DFT results

TaCo3 (P63/mmc), (0001) surface, 10.3 Å film / HSE06 (remark: doubtful) / vacuum work function 4.8 eV
Ti2AgAl3 (P3m1, no. 156), (11-20) surface plane, 5.8 Å film / HSE06 / vacuum work function 3.8 eV
CrIr2Rh (Ama2, no. 40), (100) surface plane, 8.5 Å film / MS-B86bl / vacuum work function 5.0 eV
ZrPd3 (I4/mmm, no. 139), (100) surface plane, 4.0 Å film / r2SCAN+rVV10 / vacuum work function 4.4 eV
NbRuNiAl (I-4m2), (100) surface, 6.0 Å film / HSE06 / vacuum work function 4.2 eV
SrLa2 (P-3m1, no. 164), (10-10) surface plane, 6.6 Å film / r²SCAN / vacuum work function 2.7 eV
Ti3Ru2 (P4/mmm, no. 123), (101) surface plane, 11.9 Å film / r2SCAN+rVV10 / vacuum work function 3.9 eV
WRu3 (I4/mmm, no. 139), (100) surface plane, 9.5 Å film / HSE12 / vacuum work function 4.7 eV
RuIr4 (I4/m), (110) surface, 17.1 Å film / r2SCAN+SOC / vacuum work function 5.0 eV
AgOF (C2/m), (010) surface, 7.2 Å film / r²SCAN (remark: doubtful: the cell's symmetry or starting geometry may have kept it from a lower structure) / vacuum work function 5.4 eV
UIr2Si2 (P4/nmm, no. 129), (100) surface plane, 8.1 Å film / r²SCAN (remark: not the ground state; doubtful) / vacuum work function 4.2 eV
FeCuO3 (R-3, no. 148), (0001) surface plane, 18.2 Å film / r²SCAN (remark: not the ground state) / vacuum work function 5.2 eV
Y2Sc4Sn3O2 (I4/mmm), (101) surface, 4.3 Å film / HSE06 / vacuum work function 2.9 eV
CoPt2 (I4/mmm, no. 139), (100) surface plane, 4.0 Å film / vdW-DF-cx / vacuum work function 4.6 eV
VPd (P4/nmm, no. 129), (001) surface plane, 5.9 Å film / HISS / vacuum work function 4.7 eV
La4N2O (R-3m), (11-20) surface, 7.2 Å film / r²SCAN / vacuum work function 2.5 eV